Calculated properties

* vapor-phase exchange reaction of SnCl₄ with SiH₃N(CH₃)₂ yielding Sn(N(CH₃)₂)Cl₃ and SiH₃Cl: transition-state theory with Eckart tunneling on CCSD(T)//ωB97X-D3(BJ) (remark: not checked against measurements; its basis overbinds saddles with such heavy atoms, so the barrier is probably too low) log₁₀ of the rate coefficient in cm³ molecule⁻¹ s⁻¹ at 100 °C in the high-pressure limit -19.7, log₁₀ of the rate coefficient in cm³ molecule⁻¹ s⁻¹ at 200 °C in the high-pressure limit -18.9, log₁₀ of the rate coefficient in cm³ molecule⁻¹ s⁻¹ at 300 °C in the high-pressure limit -18.3, log₁₀ of the rate coefficient in cm³ molecule⁻¹ s⁻¹ at 400 °C in the high-pressure limit -17.8
* a-InGaZnO₄ cooled at a rate of 3 × 10¹² K/s, In atom (bonded to 6 O at 2.10 to 2.24 Å), pristine, quenched model 4: HSE06 on r2SCAN geometries (remark: such values missed their lab check, which had only other elements; a learned potential made the glass; the sign means little, as η is near 1) QCC C_Q for In-115 -140 MHz
* reaction Co(CH3NC(CH3)NCH2)* → Co* + CH3NC(CH3)NCH2* on Co/Si-terminated CoSi(100) precovered with 6.8 SiCl per nm², simulation cell of 1.17 nm² in the surface plane: rev-vdW-DF2 (remark: this method missed its lab check on clean surfaces' barriers; the layer has a lower arrangement that the search missed; the saddle has no imaginary mode on a rigid slab; the layer rearranges into a lower form than its reference; it binds differently on the clean surface) ETS(covered) − ETS(clean), both relative to the gas phase -0.26 eV
* decomposition of adsorbed cyclic CH(SiI)CHCHCHCH to adsorbed cyclopentadienyl and adsorbed SiI on the silicon-terminated (011) surface of RhSi in the MnP structure (axes ordered b < a < c): harmonic transition-state theory on rev-vdW-DF2 (remark: this method missed its lab check on barriers; further bonds break past the saddle) decadic logarithm of the forward rate coefficient in s⁻¹ at 200 °C 6.3, decadic logarithm of the forward rate coefficient in s⁻¹ at 300 °C 7.6, decadic logarithm of the forward rate coefficient in s⁻¹ at 400 °C 8.5, common logarithm of the rate constant of the back reaction in s⁻¹ per site, at 300 °C and unit coverages 11.8
* gas-phase abstraction from SiH₂I₂ by atomic hydrogen to form SiHI₂ and H₂: ωB97X-D3(BJ) R_Si–H (reacting bond in reactant 1) 1.48 Å, first-reactant Mayer bond order for the Si–H bond that undergoes reaction 0.94, Si Hirshfeld charge (first reactant) 0.24 e
* a-SiO₂ with 4.1 OH/nm², reaction O-H* + (O)2HfCl2* → (O)3HfCl* + HCl (later ligand exchange; following O-H* + HfCl4 → O-HfCl3* + HCl and then O-H* + O-HfCl3* → (O)2HfCl2* + HCl; the grafted Hf is bonded to two O and one OH of the surface), 1.45 nm² slab cell: transition-state theory on RPBE//r2SCAN+rVV10 (remark: r2SCAN+rVV10 missed its lab check on barriers; one patch of a glass that a learned potential made; the products lie above the transition state) log₁₀ of the first-order rate constant for barrier crossing at 100 °C, in s⁻¹ 2.8, log₁₀ of the first-order rate constant for barrier crossing at 200 °C, in s⁻¹ 5.1, log₁₀ of the first-order rate constant for barrier crossing at 300 °C, in s⁻¹ 6.5, log₁₀ of the first-order rate constant for barrier crossing at 400 °C, in s⁻¹ 7.6
* CHCHCHCH adsorbed on Si-terminated C54-TiSi2(111): rev-vdW-DF2 (remark: this method missed its lab check) E_f (vs. CH₄(g), H₂(g)) 4.20 eV
* amorphous In-Ga-Zn oxide (In:Ga:Zn = 1:2:1), Ga atom (bonded to 4 O; 3.64 Å from the defect) at interstitial H (charge +1; as a hydroxyl; nearest metals In at 2.7 Å, Ga at 2.9 Å, In at 2.9 Å, Ga at 3.2 Å and Ga at 3.3 Å): r2SCAN (remark: not checked against measurements; a learned potential made the glass; includes a lasting rearrangement of the glass; without the cell's charged background, about 0.2 eV higher per unit of positive charge; with the core hole its sign may differ) Ga 1s BE shift (initial state only) vs. mean Ga BE of the defect-free film 0.24 eV, initial-state contribution to the Ga 1s binding energy shift, referenced to the same atom with no defect present 0.19 eV